Computed values

With r2SCAN, we obtain for hexagonal Cu1 Ga2 Mg3 Y3 [P-62m, No. 189] a n(Ga 4p) per atom summed over filled states of 3.0 and an occupied Ga 4p band center relative to the Fermi level of -1.50 eV.

Calculations on tetragonal Ga5 Pt1 U1 [P4/mmm, No. 123] with r2SCAN yield a n(Ga 4s) per atom summed over filled states of 1.0, an occupied Ga 4s band center relative to the Fermi level of -6.60 eV, a n(Ga 4p) per atom summed over filled states of 1.9 and an occupied Ga 4p band center relative to the Fermi level of -3.72 eV.

With r2SCAN+rVV10, we obtain for Cs2Hg2P2Se6 [C2/m] a n(Cs 5p) per atom summed over filled states of 6.0, a band center ε_5p − E_VBM of occupied Cs states of -8.29 eV, a n(Hg 5d) per atom summed over filled states of 9.9, a band center ε_5d − E_VBM of occupied Hg states of -6.91 eV, a n(P 3p) per atom summed over filled states of 3.0 and a n(Se 4p) per atom summed over filled states of 4.6.

With r2SCAN, we obtain for orthorhombic Cu1 Gd1 Zn2 [Cmcm, No. 63] a n(Zn 3d) per atom summed over filled states of 9.9 and an occupied Zn 3d band center relative to the Fermi level of -7.36 eV.

Calculations on Sc2CoAgSn2 [P3m1] with r2SCAN yield a n(Sn 5s) per atom summed over filled states of 1.4, an occupied Sn 5s band center relative to the Fermi level of -7.84 eV, a n(Sn 5p) per atom summed over filled states of 3.4 and an occupied Sn 5p band center relative to the Fermi level of -2.59 eV.

Calculations on tetragonal In3 Rb2 [I4/mmm, No. 139] with r2SCAN yield a n(Rb 4p) per atom summed over filled states of 6.0, a band center ε_4p − E_VBM of occupied Rb states of -12.97 eV, a n(In 5s) per atom summed over filled states of 1.2, a band center ε_5s − E_VBM of occupied In states of -5.12 eV, a n(In 5p) per atom summed over filled states of 2.3 and a band center ε_5p − E_VBM of occupied In states of -2.09 eV.

With r2SCAN, we obtain for cubic H6 Na2 Pd1 [Fm-3m, No. 225] a n(Pd 4d) per atom summed over filled states of 9.0, a band center ε_4d − E_VBM of occupied Pd states of -2.61 eV, a n(H 1s) per atom summed over filled states of 1.3 and a band center ε_1s − E_VBM of occupied H states of -1.74 eV.

Calculations on orthorhombic Cu1 In1 Sr2 [Amm2, No. 38] with r2SCAN yield a n(Cu 3d) per atom summed over filled states of 9.8, an occupied Cu 3d band center relative to the Fermi level of -2.79 eV, a n(In 5s) per atom summed over filled states of 1.6, an occupied In 5s band center relative to the Fermi level of -5.42 eV, a n(In 5p) per atom summed over filled states of 3.3 and an occupied In 5p band center relative to the Fermi level of -1.47 eV.

With r2SCAN+rVV10, we obtain for orthorhombic CH7NO [Pbca, No. 61] a n(N 2p) per atom summed over filled states of 4.3 and a band center ε_2p − E_VBM of occupied N states of -3.93 eV.

With r2SCAN, we obtain for hexagonal Ir1 Rh2 Y3 Zn3 [P-62m, No. 189] a n(Zn 3d) per atom summed over filled states of 10 and an occupied Zn 3d band center relative to the Fermi level of -7.24 eV.

With r2SCAN+rVV10, we obtain for SrSnBi [Cm] a n(Sn 5s) per atom summed over filled states of 1.6, an occupied Sn 5s band center relative to the Fermi level of -7.23 eV, a n(Sn 5p) per atom summed over filled states of 3.0, an occupied Sn 5p band center relative to the Fermi level of -2.52 eV, a n(Bi 6s) per atom summed over filled states of 1.9 and an occupied Bi 6s band center relative to the Fermi level of -10.85 eV.

With r2SCAN, we obtain for LaNi3ZnAl [P2/m] a n(La 5d) per atom summed over filled states of 2.6, an occupied La 5d band center relative to the Fermi level of -2.62 eV, a n(La 4f) per atom summed over filled states of 0.2, an occupied La 4f band center relative to the Fermi level of -1.86 eV, a n(Ni 3d) per atom summed over filled states of 8.9 and an occupied Ni 3d band center relative to the Fermi level of -1.81 eV.

With r2SCAN, we obtain for TiNbSnC [P63mc] a n(Sn 5p) per atom summed over filled states of 2.8, an occupied Sn 5p band center relative to the Fermi level of -3.78 eV, a n(C 2p) per atom summed over filled states of 3.3 and an occupied C 2p band center relative to the Fermi level of -4.23 eV.

With r2SCAN, we obtain for orthorhombic In3 Sr2 [Cmce, No. 64] a n(In 5s) per atom summed over filled states of 1.3, an occupied In 5s band center relative to the Fermi level of -5.31 eV, a n(In 5p) per atom summed over filled states of 2.6 and an occupied In 5p band center relative to the Fermi level of -2.04 eV.

Calculations on triclinic C11H12ClNO4 [P-1, No. 2] with r2SCAN+rVV10 yield a n(C 2p) per atom summed over filled states of 2.6, a band center ε_2p − E_VBM of occupied C states of -5.09 eV, a n(H 1s) per atom summed over filled states of 0.6, a band center ε_1s − E_VBM of occupied H states of -5.93 eV, a n(O 2p) per atom summed over filled states of 4.7 and a band center ε_2p − E_VBM of occupied O states of -4.27 eV.

Calculations on rhombohedral Ce1 Na1 S2 [R-3m, No. 166] with r2SCAN yield a n(Ce 5d) per atom summed over filled states of 1.7, a n(Ce 4f) per atom summed over filled states of 1.2, a band center ε_4f − E_VBM of occupied Ce states of -0.34 eV, a n(S 3p) per atom summed over filled states of 4.8 and a band center ε_3p − E_VBM of occupied S states of -3.13 eV.

With r2SCAN+rVV10, we obtain for orthorhombic As2 K8 Po1 [Immm, No. 71] a n(K 3p) per atom summed over filled states of 6.0, a band center ε_3p − E_VBM of occupied K states of -14.92 eV, a n(As 4s) per atom summed over filled states of 1.8, a band center ε_4s − E_VBM of occupied As states of -8.41 eV, a n(As 4p) per atom summed over filled states of 4.8 and a band center ε_4p − E_VBM of occupied As states of -0.31 eV.

With r2SCAN, we obtain for orthorhombic Au2 Ba3 Pd3 [Cmcm, No. 63] a n(Ba 5p) per atom summed over filled states of 6.0, an occupied Ba 5p band center relative to the Fermi level of -13.60 eV, a n(Pd 4d) per atom summed over filled states of 9.6, an occupied Pd 4d band center relative to the Fermi level of -2.12 eV, a n(Au 5d) per atom summed over filled states of 9.8 and an occupied Au 5d band center relative to the Fermi level of -4.43 eV.

Calculations on TiNb5Sb2 [P-4m2] with r2SCAN yield a n(Ti 3d) per atom summed over filled states of 2.9, an occupied Ti 3d band center relative to the Fermi level of -1.30 eV, a n(Nb 4d) per atom summed over filled states of 4.4, an occupied Nb 4d band center relative to the Fermi level of -1.84 eV, a n(Sb 5s) per atom summed over filled states of 1.4 and an occupied Sb 5s band center relative to the Fermi level of -10.55 eV.

Calculations on K2MnBr4Cl2 [I4/mmm] with r2SCAN+U+rVV10 yield a n(Cl 3p) per atom summed over filled states of 5.5 and a band center ε_3p − E_VBM of occupied Cl states of -2.26 eV.

Calculations on Dy5Ni2In4 [Pbam] with r2SCAN yield a n(Dy 5d) per atom summed over filled states of 2.2, an occupied Dy 5d band center relative to the Fermi level of -2.09 eV, a n(Ni 3d) per atom summed over filled states of 8.9, an occupied Ni 3d band center relative to the Fermi level of -1.95 eV, a n(In 5s) per atom summed over filled states of 1.1 and an occupied In 5s band center relative to the Fermi level of -5.89 eV.

With r2SCAN+rVV10, we obtain for triclinic C22H28Br2N4O2PtS2 [P-1, No. 2] a n(N 2p) per atom summed over filled states of 3.5, a band center ε_2p − E_VBM of occupied N states of -6.26 eV, a n(H 1s) per atom summed over filled states of 0.7, a band center ε_1s − E_VBM of occupied H states of -5.75 eV, a n(Pt 5d) per atom summed over filled states of 8.8 and a band center ε_5d − E_VBM of occupied Pt states of -1.80 eV.

With r2SCAN, we obtain for LaBiO3 [R3c] a n(Bi 6p) per atom summed over filled states of 1.4, a band center ε_6p − E_VBM of occupied Bi states of -3.14 eV, a n(O 2p) per atom summed over filled states of 4.9 and a band center ε_2p − E_VBM of occupied O states of -1.84 eV.

With r2SCAN+U, we obtain for tetragonal Bi2 Co1 Fe1 O6 [P4mm, No. 99] a n(Bi 6s) per atom summed over filled states of 1.8, a band center ε_6s − E_VBM of occupied Bi states of -8.66 eV, a n(Bi 6p) per atom summed over filled states of 1.3, a band center ε_6p − E_VBM of occupied Bi states of -3.73 eV, a n(Co 3d) per atom summed over filled states of 6.9 and a band center ε_3d − E_VBM of occupied Co states of -4.33 eV.

Calculations on orthorhombic Cl1 H2 Hg1 N1 [Pmma, No. 51] with r2SCAN+rVV10 yield a n(Hg 5d) per atom summed over filled states of 9.8, a band center ε_5d − E_VBM of occupied Hg states of -5.55 eV, a n(N 2p) per atom summed over filled states of 4.4, a band center ε_2p − E_VBM of occupied N states of -5.06 eV, a n(H 1s) per atom summed over filled states of 0.4 and a band center ε_1s − E_VBM of occupied H states of -6.57 eV.

Calculations on orthorhombic Pd3 Sc1 Zn2 [Cmmm, No. 65] with r2SCAN yield a n(Sc 3d) per atom summed over filled states of 1.9, an occupied Sc 3d band center relative to the Fermi level of -3.14 eV, a n(Pd 4d) per atom summed over filled states of 9.4, an occupied Pd 4d band center relative to the Fermi level of -3.71 eV, a n(Zn 3d) per atom summed over filled states of 10 and an occupied Zn 3d band center relative to the Fermi level of -7.66 eV.

Calculations on Zr3Rh2AuAl3 [P-62m] with r2SCAN yield a n(Zr 4d) per atom summed over filled states of 3.0, an occupied Zr 4d band center relative to the Fermi level of -2.51 eV, a n(Rh 4d) per atom summed over filled states of 8.3, an occupied Rh 4d band center relative to the Fermi level of -3.04 eV, a n(Au 5d) per atom summed over filled states of 9.5 and an occupied Au 5d band center relative to the Fermi level of -6.29 eV.

Calculations on tetragonal Cl6 Ga2 Np1 [P4_2/mnm, No. 136] with r2SCAN+U yield a n(Cl 3p) per atom summed over filled states of 5.3 and a band center ε_3p − E_VBM of occupied Cl states of -2.80 eV.

Calculations on rhombohedral Cs1 Ir1 Li6 O6 [R-3m, No. 166] with r2SCAN yield a n(Cs 5p) per atom summed over filled states of 5.8, a band center ε_5p − E_VBM of occupied Cs states of -8.68 eV, a n(Ir 5d) per atom summed over filled states of 6.4, a band center ε_5d − E_VBM of occupied Ir states of -4.34 eV, a n(O 2p) per atom summed over filled states of 5.2 and a band center ε_2p − E_VBM of occupied O states of -3.25 eV.

With r2SCAN, we obtain for monoclinic Co1 Pt1 Sc4 [C2/c, No. 15] a n(Sc 3d) per atom summed over filled states of 1.8, an occupied Sc 3d band center relative to the Fermi level of -1.85 eV, a n(Co 3d) per atom summed over filled states of 8.0, an occupied Co 3d band center relative to the Fermi level of -2.01 eV, a n(Pt 5d) per atom summed over filled states of 9.0 and an occupied Pt 5d band center relative to the Fermi level of -3.99 eV.

Calculations on trigonal Br6 K1 Na1 Nb1 [P-31c, No. 163] with r2SCAN+rVV10 yield a n(K 3p) per atom summed over filled states of 6.0, a band center ε_3p − E_VBM of occupied K states of -13.59 eV, a n(Nb 4d) per atom summed over filled states of 3.6, a n(Br 4p) per atom summed over filled states of 5.4 and a band center ε_4p − E_VBM of occupied Br states of -3.10 eV.

Calculations on tetragonal Ge1 S1 Y1 [P4/nmm, No. 129] with r2SCAN yield a n(Y 4d) per atom summed over filled states of 1.9, a n(Ge 4s) per atom summed over filled states of 1.4, an occupied Ge 4s band center relative to the Fermi level of -8.05 eV, a n(Ge 4p) per atom summed over filled states of 2.7, a n(S 3p) per atom summed over filled states of 4.7 and an occupied S 3p band center relative to the Fermi level of -3.37 eV.